First-principles data

Compound & Symmetry & System & Functional & Result & measured \\
\hline
CrSCl & - & nanosheet, parallel-stacked bilayer, Cl on top of Cr & r2SCAN+rVV10 & cell parameter a 3.420 Å; ⟨d_NN⟩ 2.379 Å; separation of the outermost nuclei along the surface normal 8.641 Å; center-to-center interlayer distance 5.906 Å & - \\
NiAs-type IrSn & P63/mmc & - & DFT (r2SCAN) & cell parameter a 3.997 Å; unit cell dimension c 5.636 Å; D_calc 13.25 g/cm3; ⟨d_NN⟩ 2.704 Å; mean bond length at the Sn site for 6-fold coordination 2.704 Å & a = 3.988, c = 5.567 Å (NiAs type, 298 K) \\